DFT results

Task: estimate the HSE06 result for La2CuAgPt4Zn4 (P2/m, #10).
Answer: calculated bandgap 0.00 eV

Task: estimate the DD-r2SCANH result for TlHBr (Immm, #71).
Answer: calculated minimum direct band gap 4.593 eV

Q: What does PBEsol give for Ta4CoSi (I422, #97) (ε_[110] = -0.8%, uniaxial)?
A: The density of electronic states g(E) within roughly 0.2 eV on either side of the Fermi level is 0.880 states/eV per atom, the ΔE vs. the undeformed cell is 0.918 meV atom⁻¹ and the σ_uniaxial (tensile > 0) is -2.497 GPa.

Q: What does HSE06 give for La4O4TeS (Cmmm) (+1.6% biaxial strain in the (100) plane)?
A: The calculated minimum direct band gap is 3.324 eV.

Q: What does PBEsol give for NiCu2Si (I4/mmm, #139)?
A: The bulk modulus B0 is 192 GPa.

Q: What does r2SCAN give for Au3TaSSe3 (R3m, #160) (remark: without LO-TO splitting)?
A: The highest Γ-point phonon frequency is 365 cm^-1.

Task: estimate the PBEsol result for Ca2VO4 (I4/mmm, #139) (remark: without LO-TO splitting).
Answer: highest Γ-point phonon frequency 669 cm^-1

Task: estimate the r2SCAN+rVV10 result for SnGeBi2Te5 (R3m, #160) (ε_[1-100] = +0.8%, uniaxial).
Answer: average volume per atom 33.1 Å³/atom

Q: What does rVV10 give for AlAsSnSe (P3m1, #156)?
A: The bulk modulus B0 is 31 GPa.

Q: What does PBEsol give for Sc4PAsSb2 (P2/m, #10)?
A: The ΔHf is -1.22 eV/atom.

Q: What does r2SCAN+rVV10 give for B2 IrAl (Pm-3m) (+1.5% biaxial strain in the (110) plane) (remark: doubtful)?
A: The average vF is 3.620 10⁵ m/s.

Q: What does r2SCAN give for AuSnSb (P3m1, #156) (at a pressure of 6 GPa)?
A: The lattice parameter a is 3.998 angstrom, the c-axis lattice parameter is 5.013 angstrom, the mass per unit volume is 10.47 g cm⁻³, the nearest-neighbor distance averaged over all atoms is 2.756 angstrom, the shortest Sb nearest-neighbour distance is 2.755 angstrom and the longest Sb bond length in the first coordination shell is 2.755 angstrom.

Task: estimate the PBEsol result for In4Ga2Sb5As (P3m1).
Answer: ΔHf -0.09 eV/atom

Q: What does PBEsol give for HfTiNbC3 (I4mm)?
A: The lowest q = 0 optical phonon frequency ν_opt (minus sign if imaginary) is 164.5 cm^-1, the ρab (phonon-limited, 300 K) is 21.07 micro-ohm cm, the phonon-induced electrical resistivity in the c direction at 300 K is 16.81 micro-ohm cm, the λe-ph is 0.456 and the electron MFP at 300 K is 7.002 nm.

Task: estimate the r2SCAN result for RaSnF6 (R-3, #148) (at a pressure of 3 GPa).
Answer: lattice parameter a 7.376 angstrom, c-axis lattice parameter 7.396 angstrom, mass per unit volume 6.557 g cm⁻³, nearest-neighbor distance averaged over all atoms 2.075 angstrom, shortest Ra nearest-neighbour distance 2.810 angstrom and longest Ra bond length in the first coordination shell 2.931 angstrom

Q: What does r2SCAN+D3(BJ)-ATM give for SrCl4 (P-1, #2)?
A: The calculated minimum direct band gap is 3.058 eV.

Q: What does PET-OMat-S (machine-learned potential) give for ScRuCoP2 (I-4m2, #119) (remark: without LO-TO splitting)?
A: The highest Γ-point phonon frequency is 512 cm^-1.

Q: What does HSE06 give for Cu2Co2PtNi (P4/mmm) (remark: doubtful)?
A: The average volume per atom is 13.0 Å³/atom.

Task: estimate the HSE12 result for InCu (Pmma, #51).
Answer: calculated bandgap 0.00 eV

Q: What does LDA give for MgSnBr6 (R-3, #148) (under biaxial strain of -1.5% in the (0001) plane)?
A: The average volume per atom is 26.1 Å³/atom.

Q: What does PBEsol give for ZrNi4Ga (F-43m, #216)?
A: The average volume per atom is 12.6 Å³/atom.

Q: What does TM give for Nb4C2SnS (P-6m2, #187)?
A: The calculated bandgap is 0.00 eV.

Q: What does HSE06 give for InAl4P5 (R3m, #160) (at a pressure of 1.5 GPa)?
A: The calculated minimum direct band gap is 2.878 eV.

Q: What does PBEsol give for Au2ZnSnTe4 (I-4, #82)?
A: The calculated bandgap is 0.00 eV.